compound  system  method  remark  result
F adatom on clean Ru(10-10)  adsorbate loading of 1.09 per nm²  RPBE  -  shortest adsorbate–surface F–Ru distance 2.16 Å
SiMe3F adsorbed on bare RuAl(110)  coverage 1.00 per nm², intact  r²SCAN+rVV10  at best metastable, as a reacted form is lower in r2SCAN+rVV10  shortest adsorbate–surface F–Ru distance 2.45 Å; largest-magnitude change in Si-F bond length on adsorption (signed) 0.025 Å; largest-magnitude change in C-H bond length on adsorption (signed) 0.021 Å
F adatom on clean RuO₂(110)  adsorbate loading of 0.85 per nm²  rev-vdW-DF2  -  shortest adsorbate–surface F–Ru distance 1.90 Å